When tetragonal CdZn3Se2Te2 (P-4m2) is calculated with MACE-MPA-0 (machine-learned potential), the polycrystalline shear modulus in the Voigt-Reuss-Hill approximation is 18.52 GPa, the Young's modulus E in the Hill approximation is 49.04 GPa, the stiffness matrix element C11 is 76.65 GPa, the stiffness matrix element C12 is 22.29 GPa, the stiffness matrix element C13 is 39.50 GPa and the stiffness matrix element C33 is 62.05 GPa.
When orthorhombic Fe2RhNi5 (Pmmm) is calculated with SevenNet-0 (machine-learned potential), the polycrystalline shear modulus in the Voigt-Reuss-Hill approximation is 56.74 GPa, the Young's modulus E in the Hill approximation is 153.6 GPa, the Poisson's ratio (Voigt–Reuss–Hill average) is 0.353, the aggregate compressional wave velocity VP is 5.225 km/s, the isotropic aggregate VS is 2.489 km/s and the Debye temperature from elastic constants is 369.1 K.
We ran PET-OMAD-S (machine-learned potential) on orthorhombic YSc2InN4 (Pmm2) and found that its polycrystalline shear modulus in the Voigt-Reuss-Hill approximation is 117.1 GPa, its Young's modulus E in the Hill approximation is 288.9 GPa, its Poisson's ratio (Voigt–Reuss–Hill average) is 0.233, its aggregate compressional wave velocity VP is 7.554 km/s, its isotropic aggregate VS is 4.456 km/s and its Debye temperature from elastic constants is 636.7 K.
When Al4Ga3N5As2 (R3m) is calculated with PET-OMat-S (machine-learned potential), the polycrystalline shear modulus in the Voigt-Reuss-Hill approximation is 41.80 GPa, the Young's modulus E in the Hill approximation is 102.1 GPa, the stiffness matrix element C11 is 189.9 GPa, the stiffness matrix element C12 is 58.20 GPa, the stiffness matrix element C13 is 4.68 GPa and the stiffness matrix element C33 is 91.59 GPa.
We ran SevenNet-0 (machine-learned potential) on monoclinic PtNi3Ge2Si2 (Pm) and found that its polycrystalline shear modulus in the Voigt-Reuss-Hill approximation is 31.16 GPa and its Young's modulus E in the Hill approximation is 87.27 GPa.
When trigonal Hf2TiSe6 (P-3m1) is calculated with PBE+D3(BJ), the polycrystalline shear modulus in the Voigt-Reuss-Hill approximation is 27.69 GPa, the Young's modulus E in the Hill approximation is 66.55 GPa, the stiffness matrix element C11 is 114.1 GPa, the stiffness matrix element C12 is 21.97 GPa, the stiffness matrix element C13 is 10.80 GPa and the stiffness matrix element C33 is 49.38 GPa.
We ran PBE+D3(BJ) on PtS2 (P-3m1) and found that its polycrystalline shear modulus in the Voigt-Reuss-Hill approximation is 49.24 GPa, its Young's modulus E in the Hill approximation is 116.7 GPa, its stiffness matrix element C11 is 231.5 GPa, its stiffness matrix element C12 is 65.68 GPa, its stiffness matrix element C13 is 32.10 GPa and its stiffness matrix element C33 is 38.98 GPa.
When cubic Ga4N3P (P-43m) (at the lattice parameters of Al4N3P) is calculated with r2SCAN, the polycrystalline shear modulus in the Voigt-Reuss-Hill approximation is 90.68 GPa, the Young's modulus E in the Hill approximation is 235.7 GPa, the stiffness matrix element C11 is 270.6 GPa, the stiffness matrix element C12 is 158.6 GPa and the stiffness matrix element C44 is 125.3 GPa.
When Au4Ga7Al (Amm2) is calculated with PET-OMat-S (machine-learned potential), the polycrystalline shear modulus in the Voigt-Reuss-Hill approximation is 18.31 GPa and the Young's modulus E in the Hill approximation is 50.74 GPa.
When cubic BaEu3O4 (Pm-3m) is calculated with MACE-MPA-0 (machine-learned potential), the polycrystalline shear modulus in the Voigt-Reuss-Hill approximation is 51.58 GPa, the Young's modulus E in the Hill approximation is 126.6 GPa, the stiffness matrix element C11 is 147.7 GPa, the stiffness matrix element C12 is 41.96 GPa, the stiffness matrix element C44 is 50.74 GPa and the Poisson's ratio (Voigt–Reuss–Hill average) is 0.227.
We ran PET-OMat-S (machine-learned potential) on orthorhombic WTa3O8 (Pmmm) and found that its polycrystalline shear modulus in the Voigt-Reuss-Hill approximation is 79.04 GPa, its Young's modulus E in the Hill approximation is 211.8 GPa, its Poisson's ratio (Voigt–Reuss–Hill average) is 0.340, its aggregate compressional wave velocity VP is 5.809 km/s, its isotropic aggregate VS is 2.859 km/s and its Debye temperature from elastic constants is 414.8 K.
When monoclinic HfZr4VN6 (Pm) is calculated with MACE-MPA-0 (machine-learned potential), the polycrystalline shear modulus in the Voigt-Reuss-Hill approximation is 120.4 GPa and the Young's modulus E in the Hill approximation is 308.3 GPa.